| formula | space group | case | functional | result |
|---|---|---|---|---|
| YCu8Mn7O16 | P-1 | - | r2SCAN+U | calculated density 5.34 g cm⁻³; energy relative to competing phases 35 meV per atom |
| η-Ti3N2 | - | no spin | r2SCAN | volume per atom 11 Å^3/atom |